Computed values

Crystal & Space group & System & Functional & Work function φ [eV] \\
\hline
Sc5Ge2Te2 & Cmce & (100) surface & PBEsol & 3.77 \\